{"formula": "gaseous Rh(allyl)(CO)⁺", "case": "doublet, cation of: (allyl)(carbonyl)rhodium", "xc": "ωB97X-D3(BJ)", "E_ZPE [eV]": 2.171}
{"formula": "gaseous MoCl3⁻", "case": "quintet, anion of: molybdenum trichloride", "xc": "ωB97X-D3(BJ)", "E_ZPE [eV]": 0.071}
{"formula": "gaseous LuH⁺", "case": "doublet, cation of: lutetium monohydride", "xc": "ωB97X-D3(BJ)", "E_ZPE [eV]": 0.108, "harmonic vibrational frequency [cm-1]": 1737}
{"formula": "gaseous SiMeI", "case": "name: iodo(methyl)silicon", "xc": "ωB97X-D3(BJ)", "E_ZPE [eV]": 1.003, "harmonic wavenumber of the lowest-frequency vibration [cm-1]": 103, "maximum harmonic vibrational wavenumber [cm-1]": 3138}
{"formula": "gaseous W(CO)4⁻", "case": "doublet, anion of: tetracarbonyltungsten", "xc": "ωB97X-D3(BJ)", "E_ZPE [eV]": 0.878}
{"formula": "gaseous CoH2Cl", "case": "name: chlorodihydridocobalt", "xc": "ωB97X-D3(BJ)", "remark": "a ground state's spin is unsure; a species has a lower, rearranged form", "E_ZPE [eV]": 0.407}
{"formula": "gaseous BH(NH3)", "case": "name: amminehydridoboron", "xc": "ωB97X-D3(BJ)", "remark": "a ground state's spin is unsure", "E_ZPE [eV]": 1.280, "harmonic wavenumber of the lowest-frequency vibration [cm-1]": 119, "maximum harmonic vibrational wavenumber [cm-1]": 3598}
{"formula": "gaseous Zn(NH2)⁻", "case": "singlet, anion of: amidozinc", "xc": "ωB97X-D3(BJ)", "E_ZPE [eV]": 0.604}
{"formula": "gaseous SnFBr⁻", "case": "doublet, anion of: bromofluorotin", "xc": "ωB97X-D3(BJ)", "E_ZPE [eV]": 0.050}
{"formula": "gaseous GaHCl⁺", "case": "singlet, cation of: chlorohydridogallium", "xc": "ωB97X-D3(BJ)", "E_ZPE [eV]": 0.228}
{"formula": "gaseous SiF2(OtBu)", "case": "name: (tert-butoxo)difluorosilicon", "xc": "ωB97X-D3(BJ)", "E_ZPE [eV]": 3.624}
{"formula": "gaseous CH3CHF2⁺", "case": "doublet, cation of: 1,1-difluoroethane", "xc": "ωB97X-D3(BJ)", "E_ZPE [eV]": 1.555, "harmonic wavenumber of the lowest-frequency vibration [cm-1]": 185, "maximum harmonic vibrational wavenumber [cm-1]": 3253}
{"formula": "gaseous SnCl2(NH2)2⁻", "case": "doublet, anion of: diamidodichlorotin", "xc": "ωB97X-D3(BJ)", "E_ZPE [eV]": 1.434}
{"formula": "gaseous TaF4(OSiMe3)", "case": "name: tetrafluoro(trimethylsiloxo)tantalum", "xc": "ωB97X-D3(BJ)", "E_ZPE [eV]": 3.407}
{"formula": "gaseous RuF(CO)3⁺", "case": "singlet, cation of: tricarbonylfluororuthenium", "xc": "ωB97X-D3(BJ)", "E_ZPE [eV]": 0.773, "harmonic wavenumber of the lowest-frequency vibration [cm-1]": 76, "maximum harmonic vibrational wavenumber [cm-1]": 2305}
{"formula": "gaseous SiBr(NMe2)3⁺", "case": "doublet, cation of: bromotris(dimethylamino)silane", "xc": "ωB97X-D3(BJ)", "E_ZPE [eV]": 6.845}
{"formula": "gaseous SiH2F⁺", "case": "singlet, cation of: fluorosilyl radical", "xc": "ωB97X-D3(BJ)", "E_ZPE [eV]": 0.506}
{"formula": "gaseous BCl2(StBu)", "case": "name: (tert-butanethiolato)dichloroborane", "xc": "ωB97X-D3(BJ)", "E_ZPE [eV]": 3.584}
{"formula": "gaseous SnMe3(NHMe)", "case": "name: trimethyl(methylamido)tin", "xc": "ωB97X-D3(BJ)", "E_ZPE [eV]": 4.414}
{"formula": "gaseous SiH2Cl2", "case": "name: dichlorosilane (DCS)", "xc": "ωB97X-D3(BJ)", "E_ZPE [eV]": 0.567, "harmonic wavenumber of the lowest-frequency vibration [cm-1]": 189, "maximum harmonic vibrational wavenumber [cm-1]": 2316}
{"formula": "gaseous NbH⁺", "case": "quartet, cation of: niobium monohydride", "xc": "ωB97X-D3(BJ)", "E_ZPE [eV]": 0.116, "harmonic vibrational frequency [cm-1]": 1878}
{"formula": "gaseous LaOF⁺", "case": "doublet, cation of: fluorooxolanthanum", "xc": "ωB97X-D3(BJ)", "E_ZPE [eV]": 0.080}
{"formula": "gaseous Hf(SMe)4", "case": "name: tetrakis(methanethiolato)hafnium", "xc": "ωB97X-D3(BJ)", "E_ZPE [eV]": 4.273}
{"formula": "gaseous VOF3⁻", "case": "doublet, anion of: trifluorooxovanadium", "xc": "ωB97X-D3(BJ)", "E_ZPE [eV]": 0.236, "harmonic wavenumber of the lowest-frequency vibration [cm-1]": 72, "maximum harmonic vibrational wavenumber [cm-1]": 1074}